Simulation summary

r²SCAN+rVV10 with HSE06 band edges run on Ge4Se3S (P-1), interstitial W, an ordered alloy, in the growth that favours it most, with chemical potentials relative to the elements of -1.54 eV for W (remark: a lower state may be missing; an unsure finite-size correction; not checked against measurements) finished: formation energy with Fermi level at valence band top (charge +6) = 4.02 eV, formation energy with Fermi level at valence band top (charge +5) = 3.54 eV
r²SCAN+rVV10//rev-vdW-DF2 run on reaction Mo(CH2CHCH2)Cp(CO)2* → Mo(CH2CHCH2)Cp(CO)* + CO* on Mo(110) precovered with 9.1 NH per nm², surface cell area 1.75 nm² (remark: the same calculation in rev-vdW-DF2 missed its lab check on clean surfaces' barriers; the layer has a lower arrangement that the search missed) finished: activation barrier from the adsorbed reactant = 1.18 eV, energy of the transition state relative to the gas-phase reactant = -2.41 eV, energy of the transition state less that on the clean surface, both relative to the gas = 2.92 eV
BEEF-vdW on rescaled rev-vdW-DF2 geometries run on inward transport of fluorine atoms at the (111)-oriented palladium surface, the most weakly bound atom of an adsorbed layer of 5.0 F atoms/nm² (3 per cell), with the others left on the surface, from its most stable site on the surface to that 2.15 to 4.3 Å deep (remark: not checked against measurements; the saddle leads to a state with a displaced host atom) finished: overall barrier (without zero-point energy) = 2.76 eV
PBEsol run on a single In adatom on Rh(110) (remark: the same calculation in r2SCAN+rVV10 missed its lab check on metal adatoms) finished: adsorption energy from the free atom (negative if bound) = -4.391 eV
HSE06 on r²SCAN geometries run on amorphous Ga-Zn mixed oxide with a molar Ga-to-Zn ratio of 2:1, O atom (bonded to 2 Ga and 1 Zn; 2.87 Å from the defect) at an O vacancy with one H 3.4 Å away (charge +1; as H on metal; the missing O was bonded to 2 Ga and 1 Zn; the metals nearest to the vacant site are Ga at 1.7 Å, Ga at 2.0 Å, Zn at 2.1 Å, Ga at 3.3 Å and Zn at 3.4 Å) (remark: such values missed their lab check; a learned potential made the glass) finished: quadrupole coupling C_Q of ¹⁷O = 5.57 MHz
ωB97X-D3(BJ) run on reaction of ScCl3 with HBr to form ScBrCl2 and HCl in the gas phase finished: Sc-Cl distance (reacting bond in the first reactant) = 2.27 Å, Sc-Cl Mayer bond order (reacting bond in the first reactant) = 1.09, Hirshfeld charge on the Sc in the first reactant = 0.70 e, H-Br distance (reacting bond in the second reactant) = 1.42 Å, H-Br Mayer bond order (reacting bond in the second reactant) = 0.99
DD-PBE0 on HSE06 geometries run on 4H-SiC (P63mc), F on C's site next to Si on C's site, 4H polytype, charge 0, spin 1/2, on the quasi-cubic site of C and the quasi-cubic site of C, about C1 symmetry, nucleus: F with 1 Si at 1.62 Å, part of the defect, 2.19 Å from the atom with the most spin finished: isotropic ¹⁹F hyperfine coupling a = 517 MHz, axial ¹⁹F hyperfine coupling b (A∥ = a + 2b) = 47.2 MHz, net spin on the atom (in its Voronoi cell) = 0.061 electrons
harmonic transition-state theory on RPBE//rev-vdW-DF2 run on AlHBr2* → AlBr2* + H* step on Al-terminated D0₂₃-ZrAl3(110) finished: log10 of the forward rate constant in s⁻¹ (200 °C) = 10.6, log10 of the forward rate constant in s⁻¹ (300 °C) = 11.1, log10 of the forward rate constant in s⁻¹ (400 °C) = 11.5, log10 of the backward rate constant in s⁻¹ (300 °C, per site at unit coverages) = 11.6, log10 of the reaction probability per collision from the gas (300 °C) = 0.0